Simulation summary

Within SevenNet-l3i5 (machine-learned potential), orthorhombic Ga2TaSbO8 (space group Cmmm, #65) is found to have a compression modulus of 178 GPa.
hexagonal MoRh2 (space group P63/mmc, #194) was studied in GGA-PBEsol, where its E_f equals -0.05 eV per atom.
Within MACE-MPA-0 (machine-learned potential), tetragonal LaScCu2O2Te2 (space group P4mm, #99) (remark: doubtful: the cell is unstable against strain in DFT) is found to have a c11 of 126.2 GPa, a c12 of 34.64 GPa, a c13 of 41.34 GPa, a c33 of 79.61 GPa and a c44 of -48.31 GPa.
Within GGA-PBEsol, rhombohedral BaSrNBr (space group R3m, #160) is found to have a VRH shear modulus G of 24.27 GPa, a Young's modulus (Voigt–Reuss–Hill average) of 61.87 GPa, a c11 of 76.43 GPa, a c12 of 34.13 GPa and a c13 of 24.62 GPa.
Within r2SCAN+D3(BJ), tetragonal Au2BrI (space group P-421m, #113) (at 1 gigapascals) is found to have a mean atomic volume of 28.5 Å^3/atom.
Within PBEsol+SOC, cubic ZrAuAl (space group F-43m, #216) (remark: doubtful: the gap is so narrow that the bands may be inverted) is found to have a hole conductivity effective mass (directional harmonic mean) of 0.222 m_e.
tetragonal Nb2PtCu (space group I4/mmm, #139) was studied in LDA, where its E_f equals -0.29 eV per atom.
Within GW (G0W0 from HSE06), trigonal silver aluminum diselenide (space group P3m1, #156) (+1.5% uniaxial deformation along [1-100], cell otherwise fixed) is found to have a computed band gap Eg of 2.18 eV. In experiments on unstrained AgAlSe2 (chalcopyrite, I-42d), the band gap is 2.55 eV.
rhombohedral InGa4PAs4 (space group R3m, #160) was studied in r²SCAN (remark: without LO-TO splitting), where its top zone-centre optical mode equals 337 cm-1.
Within r²SCAN, orthorhombic MoPd (space group Pmma, #51) is found to have a resistivity ρ at 300 K of 20.5 μΩ·cm.
Within PET-OMAD-S (machine-learned potential), hexagonal cesium bromide (space group P63/mmc, #194) (initial structure: wurtzite) is found to have an energy relative to the CsCl-type phase of 35.06 meV atom⁻¹.
Within GGA-PBEsol, monoclinic In2GeI4 (space group C2/m, #12) (in the In2SnI4 lattice) is found to have an average nearest-neighbor distance ⟨dNN⟩ of 3.089 angstrom and a mean Ge-site bond distance (CN = 6) of 3.037 angstrom.